When Zr2Pb2CGe3 in Pmm2 is calculated with r2SCAN meta-GGA, the density of states within about 0.2 eV of the Fermi level is 0.511 states/eV per atom.
When SrOBr in C2/m (at 1.5 GPa) is calculated with r²SCAN+D3(BJ), the calculated band gap is 3.2 eV.
We ran MACE-MPA-0 (machine-learned potential) on BaSrCdB2O6 in Cm (remark: without LO-TO splitting) and found that its highest zone-center phonon is 1188 cm-1.
When Ba2SrPbPt2O6 in Cm (+1.6% biaxial strain in the (010) plane) is calculated with GGA-PBEsol, the volume is 17 Å³/atom.
We ran r2SCAN meta-GGA on BeHgS2 in I-42d and found that its static dielectric constant is 15.
When CaN6 in Fddd is calculated with HSE06 hybrid DFT, the calculated band gap is 4.8 eV.
We ran r2SCAN meta-GGA on La3LuS4 in Cmmm and found that its density of states within about 0.2 eV of the Fermi level is 0.487 states/eV per atom.
We ran GGA-PBEsol on Hf3ZrGa2C2 in P3m1 and found that its elastic constant C33 is 255.5 GPa, its elastic constant C44 is 99.89 GPa, its Poisson's ratio (Hill average) is 0.211, its longitudinal speed of sound in a polycrystal is 5.292 km/s, its transverse speed of sound in a polycrystal is 3.203 km/s and its elastic Debye temperature is 417.5 K.
When InGaAl2Sb4 in Cm is calculated with WC, the electron effective mass is 0.04 m_e.
We ran r2SCAN meta-GGA on CdGaAlSTe3 in P1 and found that its volume is 30 Å³/atom.
We ran HSE06 hybrid DFT on AgIrZn2 in I-4m2 (on the lattice of MgIrZn2) and found that its density of states within about 0.2 eV of the Fermi level is 0.319 states/eV per atom and its mean Fermi velocity is 8.209 10⁵ m/s.
We ran GGA-PBEsol on HfGe3O8 in Pm and found that its volume is 14 Å³/atom.
When Pt5Cd in C2/m (on the lattice of Pt5Zn) is calculated with GGA-PBEsol, the density of states within about 0.2 eV of the Fermi level is 1.008 states/eV per atom.
When Cs2CaCd2Te4 in C2/m is calculated with r2SCAN meta-GGA, the electron effective mass is 0.42 m_e.
We ran HSE03 on MoAu in Pmmn (on the lattice of TaAu) and found that its density of states within about 0.2 eV of the Fermi level is 0.632 states/eV per atom.
We ran GGA-PBEsol on Fr2WOCl5 in I4mm (+3% biaxial strain in the (001) plane) and found that its volume is 31 Å³/atom.
We ran GGA-PBEsol on Au2ScBO4 in I-4 (on the lattice of Ag2ScBO4) and found that its density of states within about 0.2 eV of the Fermi level is 0.247 states/eV per atom.
When Rb3YI6 in R-3 is calculated with HSE03, the lowest optical phonon at the zone centre (negative if imaginary) is 27.53 cm⁻¹.
When InAl4As4Sb in Imm2 is calculated with HSE06 hybrid DFT, the calculated band gap is 1.6 eV.
We ran DD-RSH-CAM on BaMgAsF in P4/nmm and found that its calculated smallest direct gap is 2.604 eV.
When Nb2Co3NiSi4 in C222 is calculated with GGA-PBEsol, the density is 7.076 g/cm³, the mean distance to the nearest neighbour is 2.315 Å, the lattice constant a is 5.054 Å, the lattice constant b is 9.801 Å, the lattice constant c is 5.057 Å and the mean distance from Ni to its 4 nearest neighbours is 2.220 Å.
When In3Ga4P6As in R3m (-3% biaxial strain in the (0001) plane) is calculated with r2SCAN meta-GGA, the volume is 22 Å³/atom.
We ran HSE06 hybrid DFT on tribarium diarsenide in P-3m1 and found that its volume is 38 Å³/atom.
We ran GGA-PBEsol on K5CuSbAs in R3m and found that its shear modulus (Hill average) is 6.10 GPa, its Young's modulus (Hill average) is 16.46 GPa, its elastic constant C11 is 33.18 GPa, its elastic constant C12 is 15.17 GPa and its elastic constant C13 is 4.44 GPa.